Calculated properties

Crystal & Space group & Case & Method & Remark & Result \\
\hline
orthorhombic Co$_3$Fe$_2$Mn$_2$ & No. 44 & (100)-oriented surface, 3.6 Å film & r2SCAN & - & density of states within about 0.2 eV of the Fermi level 0.742 states/eV per atom; spin polarisation near the Fermi level -53.83 %; largest spin moment on one atom 3.841 μB \\
orthorhombic NTiZr$_2$ & No. 71 & (100)-oriented surface, 6.6 Å film & PBEsol & - & density of states within about 0.2 eV of the Fermi level 1.199 states/eV per atom \\
tetragonal IrNi$_5$Zn$_4$ & No. 123 & (101)-oriented surface, 5.2 Å film & r2SCAN & doubtful: the cells may differ in a second way, such as a distortion that only some of them made, so their differences needn't come from the stated change & density of states within about 0.2 eV of the Fermi level 0.880 states/eV per atom \\
Ni2Si & Pmmn & (010) surface, 3.8 Å film & PBEsol & - & density of states within about 0.2 eV of the Fermi level 1.045 states/eV per atom \\
W5Mo3 & P4/mmm & (110) surface, 4.4 Å film & HSE06 & doubtful & density of states within about 0.2 eV of the Fermi level 0.574 states/eV per atom \\
monoclinic TaTe$_6$Zr$_2$ & No. 12 & two-dimensional (2D) nanosheet, 2 layers & MS1 & - & density of states within about 0.2 eV of the Fermi level 0.448 states/eV per atom \\
hexagonal C$_2$GeInTi$_4$ & No. 187 & (11-20)-oriented surface, 4.6 Å film & N12 & - & density of states within about 0.2 eV of the Fermi level 0.692 states/eV per atom \\
cubic GaNi$_2$V & No. 225 & (110)-oriented surface, 8.1 Å film & r2SCAN & - & density of states within about 0.2 eV of the Fermi level 0.898 states/eV per atom \\
orthorhombic AlAu$_3$Ga$_2$ & No. 59 & (001)-oriented surface, 15.7 Å film & N12 & - & density of states within about 0.2 eV of the Fermi level 0.300 states/eV per atom \\
tetragonal Ni$_4$Pd & No. 139 & (101)-oriented surface, 10.1 Å film & PBEsol & - & density of states within about 0.2 eV of the Fermi level 1.705 states/eV per atom; spin polarisation near the Fermi level -77.32 %; largest spin moment on one atom 0.823 μB \\
rhombohedral TiZn$_6$ & No. 166 & (0001)-oriented surface, 13.8 Å film & BEEF-vdW & - & density of states within about 0.2 eV of the Fermi level 0.506 states/eV per atom \\
hexagonal NiSiTa & No. 189 & (10-10)-oriented surface, 15.9 Å film & HSE06 & - & density of states within about 0.2 eV of the Fermi level 0.398 states/eV per atom \\
Lu2Cu2In & P4/mbm & (100) surface, 10.9 Å film & r2SCAN & - & density of states within about 0.2 eV of the Fermi level 0.719 states/eV per atom \\
triclinic Ni$_2$SeTe$_2$ & No. 2 & (001)-oriented surface, 19.9 Å film & r2SCAN & - & density of states within about 0.2 eV of the Fermi level 0.649 states/eV per atom \\
YPd2Si2 & I4/mmm & (100) surface, 8.2 Å film & MS-PBEl & doubtful & density of states within about 0.2 eV of the Fermi level 0.550 states/eV per atom \\
tetragonal BiInMgSn & No. 99 & - & r2SCAN & - & density of states within about 0.2 eV of the Fermi level 0.432 states/eV per atom \\
tetragonal Pt$_2$Th & No. 139 & (100)-oriented surface, 6.2 Å film & r2SCAN & doubtful & density of states within about 0.2 eV of the Fermi level 0.384 states/eV per atom \\
trigonal Al$_4$MgY & No. 164 & (10-10)-oriented surface, 9.5 Å film & GAM & - & density of states within about 0.2 eV of the Fermi level 0.542 states/eV per atom \\
Ag$_4$Au & - & (001)-cut slab, about 10 Å thick ({100} on the underlying cubic axes) & r2SCAN & - & density of states within about 0.2 eV of the Fermi level 0.255 states/eV per atom \\
LaHfNbN3 & P21/m & (100) surface, 5.6 Å film & HSE06 & - & density of states within about 0.2 eV of the Fermi level 0.313 states/eV per atom \\
trigonal AlCNbZr & No. 164 & - & PBEsol & - & density of states within about 0.2 eV of the Fermi level 0.333 states/eV per atom; shear modulus (Hill average) 109.5 GPa; Young's modulus (Hill average) 265.8 GPa; elastic constant C11 301.9 GPa; elastic constant C12 77.07 GPa; elastic constant C13 92.64 GPa \\
TaCu5 & P4/mmm & (110) surface, 3.8 Å film & r2SCAN & - & density of states within about 0.2 eV of the Fermi level 0.665 states/eV per atom \\
hexagonal GdInPd & No. 189 & (10-10)-oriented surface, 6.6 Å film & PBEsol+SOC & - & density of states within about 0.2 eV of the Fermi level 1.669 states/eV per atom; largest spin moment on one atom 6.781 μB; largest orbital moment on one atom, in size 0.257 μB \\
tetragonal Bi$_2$Pd$_4$Sr & No. 136 & (001)-oriented surface, 10.9 Å film & HSE06 & - & density of states within about 0.2 eV of the Fermi level 0.431 states/eV per atom \\
rhombohedral Au$_4$LaMg$_2$Zn & No. 166 & (10-10)-oriented surface, 3.9 Å film & HSE06 & - & density of states within about 0.2 eV of the Fermi level 0.375 states/eV per atom \\
tetragonal CrIr$_2$Zn & No. 123 & (110)-oriented surface, 9.6 Å film & vdW-DF-cx & - & density of states within about 0.2 eV of the Fermi level 0.711 states/eV per atom \\
YSc4Pd5 & P4/mmm & (101) surface, 13.0 Å film & r2SCAN & - & density of states within about 0.2 eV of the Fermi level 0.587 states/eV per atom \\
orthorhombic Cu$_2$NiSc$_3$ & No. 65 & (010)-oriented surface, 20.2 Å film & mBEEF & - & density of states within about 0.2 eV of the Fermi level 0.755 states/eV per atom \\
monoclinic Au$_2$In$_7$Sr$_3$ & No. 12 & (100)-oriented surface, 10.0 Å film & r2SCAN & - & density of states within about 0.2 eV of the Fermi level 0.487 states/eV per atom \\
tetragonal Pt$_5$Rh$_4$Zn & No. 123 & (101)-oriented surface, 10.8 Å film & HSE06 & - & density of states within about 0.2 eV of the Fermi level 0.892 states/eV per atom \\
La4InTe3 & I4/mmm & - & HSE06 & - & density of states within about 0.2 eV of the Fermi level 0.313 states/eV per atom \\
tetragonal InNi$_2$Sc$_2$ & No. 127 & - & LDA & doubtful & density of states within about 0.2 eV of the Fermi level 0.762 states/eV per atom \\